Calculated properties

vdW-DF3-opt2 run on rock-salt BrRb finished: enthalpy of formation = -1.8 eV/atom; vs lab value: formation enthalpy -389.1 kJ/mol (B1, 298 K)
DFT (LDA) run on rutile-type O2Ru finished: enthalpy of formation = -1.4 eV/atom; vs lab value: formation enthalpy -72.8 kcal/mol (298 K)
PET-OMATPES (a learned potential that was trained on r²SCAN), at its own relaxed structure and not DFT's run on rutile NiF2 (P42/mnm) finished: enthalpy of formation = -2.2 eV/atom; vs lab value: formation enthalpy -667.3 kJ/mol (298 K)
RPA run on C15 YFe2 (Fd-3m), on the r2SCAN structure finished: enthalpy of formation = -0.1 eV/atom